Calculated properties

1. θ-TaN(0001), with a full layer of NH in the places of the next N, reaction N-Ta(NtBu)(NEt2)2* + H → N-Ta(NtBu)(NEt2)* + HNEt2 (ligand's removal by a hydrogen atom; following N-H* + Ta(NtBu)(NEt2)3 → N-Ta(NtBu)(NEt2)2* + HNEt2; the grafted Ta is bonded to one N of the surface), 0.89 nm² cell: rev-vdW-DF2//r2SCAN+rVV10 (remark: not checked against measurements; its electronic state is in doubt) surface reaction barrier from the adsorbed reactant, E_act 0.89 eV, transition state energy with respect to the isolated reactants -0.33 eV, E_a,rev (from adsorbed products) 2.78 eV
2. interstitial silver near the interface between amorphous HfO2 and the underlying amorphous InGaZn4O7, 3.7 Å into the amorphous InGaZn4O7 from interface 2, bonded to 4 O at charge +5, bonded to 3 O + 3 Zn at charge +1, Fermi level at the VBM of amorphous InGaZn4O7, against fcc Ag: HSE (remark: one site in one model; includes a wider rearrangement of the stack; the defect moves or rebonds away from this site; not converged with the cell's size; its depth differs with its charge; a hybrid's energy for a metal is a doubtful reference; not checked against measurements) formation energy, charge state +5 -5.06 eV
3. three-step thermal ALD cycle Ni(dmap)2 → HI → H2 depositing Ni on Ni(111), doses: 10 Pa for 2 s then 100 Pa for 10 s then 100 Pa for 10 s, with 5 s purges, dmap: 1-dimethylamino-2-propoxide: a mean-field microkinetic model on rev-vdW-DF2 (worse than guessing on published processes) (remark: this model missed its lab check; may miss an oxide, with no Hubbard U; the model has no sink for the precursor's carbon, so any that stays limits growth; the precursor may go on decomposing, so the real window may end far lower; the film may be impure; by-products leave only because the model's crowding weakens their binding) lower limit of the ALD temperature window (scanned from 50 to 400 °C) 200 °C
4. gaseous GeH2I, name: iodogermyl radical: binary-encounter-Bethe (BEB) theory on G0W0 levels//ωB97X-D3(BJ) (remark: not checked against measurements) total electron-impact ionization cross section at 10 eV 0.217 Å², total electron-impact ionization cross section at 12 eV 1.27 Å², total electron-impact ionization cross section at 15 eV 3.30 Å², total electron-impact ionization cross section at 20 eV 5.98 Å², total electron-impact ionization cross section at 30 eV 9.02 Å², total electron-impact ionization cross section at 50 eV 10.5 Å²
5. dissociation of adsorbed CO2 into adsorbed CO and adsorbed O on the Al-terminated (100) surface of RuAl precovered with 11.2 CO per nm², surface cell area 1.07 nm²: rev-vdW-DF2 (remark: the layer rearranges into a higher form than its reference, and a lower one may exist) length of the breaking C-O bond in the transition state 1.83 angstrom, magnitude of the imaginary frequency at the transition state in the rigid-slab approximation 178 cm-1, Bader charge on the adsorbate in the transition state (net) -1.58 e, zero-point vibrational energy correction to the forward reaction barrier -0.07 eV
6. reaction Hf(N(CH3)2)3Cp(g) + 13/2 SiH2I2(g) → HfSi(s) + SiI4(g) + 4 C2H4(g) + 9/2 SiI2(g) + 3 HCN(g) + 17/2 H2(g): optB88-vdW//rev-vdW-DF2 (remark: this method missed its lab check, putting depositions too far uphill) reaction energy without zero-point or thermal corrections 13.73 eV, ΔG_rxn (200 °C, each gas at 1 bar) 3.50 eV, ΔG_rxn (300 °C, each gas at 1 bar) 1.63 eV, ΔG_rxn (400 °C, each gas at 1 bar) -0.23 eV
7. α-cristobalite SiO2(101) with 4.9 single silanols per nm², band of the O-H stretch of OH bonded to Hf (the 3rd highest in wavenumber of 3 such; one mode per cell) at the reacting site before the step Hf-O-H* + GaMe3 → Hf-O-GaMe2* + CH4 (earlier: HfCl4 binds at O-H and loses Cl as HCl, then H2O replaces the grafted group's Cl with OH, releasing HCl (three times)), 1.6 nm² cell: r2SCAN+rVV10 mean length of the bonds involved in the stretch 0.962 angstrom, axial component of the bond's Cartesian interatomic force constant 49.6 eV/Å²
8. the gas-phase addition Mo((CH3)3CN)2(N(CH3)2)2 + CH3OH → Mo((CH3)3CNH)((CH3)3CN)(N(CH3)2)2(CH3O): transition-state theory with Eckart tunneling on ωB97M-V//ωB97X-D3(BJ) (remark: not checked against measurements; may be far slower at low pressure) high-pressure-limit log₁₀(reaction efficiency per collision) at 100 °C -12.8, high-pressure-limit log₁₀(reaction efficiency per collision) at 200 °C -11.6, high-pressure-limit log₁₀(reaction efficiency per collision) at 300 °C -10.7, high-pressure-limit log₁₀(reaction efficiency per collision) at 400 °C -10.0